DFT results

| formula | space group | functional | result | experiment |
|---|---|---|---|---|
| PdRhIn2 | P4/mmm | r²SCAN | density 10.75 g cm⁻³; average nearest-neighbor distance 2.795 Å; cell length a 3.160 Å; c lattice constant 6.793 Å; average nearest-neighbor distance at the 8-coordinate Rh site 2.784 Å | - |
| ZnSe (zinc(II) selenide) | Pmmn | r²SCAN | density 4.867 g cm⁻³; average nearest-neighbor distance 2.437 Å; cell length a 4.006 Å; lattice parameter b 12.39 Å; c lattice constant 5.954 Å; average nearest-neighbor distance at the 4-coordinate Zn site 2.463 Å | ZnSe (F-43m): density = 5.27 g/cm³ (Irtran 4) |
| SiC | Cm | r²SCAN | density 3.158 g cm⁻³; average nearest-neighbor distance 1.749 Å; cell length a 10.86 Å; lattice parameter b 2.832 Å; c lattice constant 4.513 Å; conventional-cell β 114.2 ° | SiC (α (hexagonal), P63mc): density = 3.217 g/cm³ |
| Rb2LiZrOF5 | I4mm | r²SCAN | density 4.135 g cm⁻³; average nearest-neighbor distance 2.209 Å; cell length a 5.862 Å; c lattice constant 8.881 Å; average nearest-neighbor distance at the 6-coordinate Li site 2.215 Å | - |